DFT results

PET-MAD-S 1.6+D3(BJ) (machine-learned potential) run on cubic ZnO2, +3% uniaxial strain along [111], other dimensions held finished: energy relative to the unstrained cell = 6.355 meV/atom, uniaxial stress, positive in tension = 7.110 GPa
MEAM (force field) run on Fe3Co2 in P-3m1, -1.5% biaxial strain in the (0001) plane finished: energy relative to the unstrained cell = 7.046 meV/atom, mean in-plane stress, positive in tension = -5.898 GPa
WC run on AgInSe2 in P3m1 finished: mean Fermi velocity = 2.872 10⁵ m/s
OFR2 run on Ba2VMoO6 in Fm-3m, at 10 GPa finished: density of states within about 0.2 eV of the Fermi level = 0.342 states/eV per atom
DFT (PBEsol) run on CuMnGaS3 in P1, spins up-down-up-down finished: largest spin moment on one atom = 4.112 μB, energy relative to the parallel start = -18.71 meV per Mn atom
WC run on Ba3As2O8 in R-3m finished: calculated band gap = 4.33 eV
DFT (r2SCAN) run on NbW5Mo in Fmm2, -1% biaxial strain in the (010) plane finished: longest distance from W to its first shell of neighbours = 3.232 Å, strain normal to the (010) plane = 0.827 %
PET-OMat-S (machine-learned potential) run on Sr2Pt3LiSn4 in P-4m2 finished: lowest optical phonon at the zone centre (negative if imaginary) = 17.89 cm⁻¹